Calculated properties

Q: What does PBEsol give for SrPtSb in P-6m2 (+1.5% (0001) biaxial strain, out-of-plane dimension fixed)?
A: The average distance from each atom to its closest neighbor is 2.913 Å, the minimum distance from Pt to its nearest neighbors is 2.643 Å and the distance from Pt to its farthest first-shell neighbor is 2.643 Å.

Q: What does r2SCAN give for LaCrTeO6 in P-31c (+2.25% uniaxial strain along [11-20], other dimensions held)?
A: The average distance from each atom to its closest neighbor is 2.002 Å, the minimum distance from La to its nearest neighbors is 2.459 Å and the distance from La to its farthest first-shell neighbor is 2.484 Å.

Q: What does PBE give for NiSnNb2O8 in C2/m (+1% (001) biaxial strain, out-of-plane dimension fixed)?
A: The average distance from each atom to its closest neighbor is 1.886 Å, the minimum distance from O to its nearest neighbors is 1.777 Å and the distance from O to its farthest first-shell neighbor is 2.167 Å.

Q: What does PBEsol give for a sheet of PbMnCl2I2 (biaxial strain ε_∥ = +2.4%)?
A: The average distance from each atom to its closest neighbor is 2.744 Å, the distance between the outermost atomic planes is 3.738 Å, the minimum distance from I to its nearest neighbors is 2.849 Å and the distance from I to its farthest first-shell neighbor is 3.191 Å.

Task: estimate the PBEsol result for AlBN2 in P-4m2 (+2% biaxial strain in the (110) plane, other dimensions held).
Answer: average distance from each atom to its closest neighbor 1.715 Å, minimum distance from B to its nearest neighbors 1.665 Å and distance from B to its farthest first-shell neighbor 1.665 Å

Task: estimate the PBE result for In4AlP4As in Cm (constrained to the In4AlP4Sb lattice).
Answer: average distance from each atom to its closest neighbor 2.547 Å and average nearest-neighbor distance at the 4-coordinate As site 2.645 Å

Task: estimate the PBEsol result for Ta4W4SiCN4 in C222 (constrained to the Ta4Nb4SiCN4 lattice).
Answer: average distance from each atom to its closest neighbor 2.138 Å and average nearest-neighbor distance at the 5-coordinate W site 2.276 Å

Q: What does PBE give for SrBaZr2O6 in Fm-3m (constrained to the SrBaTi2O6 lattice)?
A: The average distance from each atom to its closest neighbor is 2.156 Å and the average nearest-neighbor distance at the 6-coordinate Zr site is 1.991 Å.

Q: What does PBEsol give for a sheet of GaAlTe2 (biaxial strain ε_∥ = +0.8%)?
A: The average distance from each atom to its closest neighbor is 2.576 Å, the distance between the outermost atomic planes is 5.017 Å, the minimum distance from Al to its nearest neighbors is 2.476 Å and the distance from Al to its farthest first-shell neighbor is 2.676 Å.

Task: estimate the PBEsol result for zinc-blende hafnium monocarbide (+2.4% [111] uniaxial strain, lateral dimensions fixed).
Answer: average distance from each atom to its closest neighbor 2.177 Å, minimum distance from Hf to its nearest neighbors 2.177 Å and distance from Hf to its farthest first-shell neighbor 2.192 Å

Q: What does PBE+D3(BJ) give for indium(II) sulfide in R3m (constrained to the InSe lattice)?
A: The average distance from each atom to its closest neighbor is 2.583 Å and the average nearest-neighbor distance at the 3-coordinate S site is 2.583 Å.

Task: estimate the PBE result for Ru2GeSi in P21 (+1.5% [010] uniaxial strain, lateral dimensions fixed).
Answer: average distance from each atom to its closest neighbor 2.431 Å, minimum distance from Ru to its nearest neighbors 2.416 Å and distance from Ru to its farthest first-shell neighbor 3.000 Å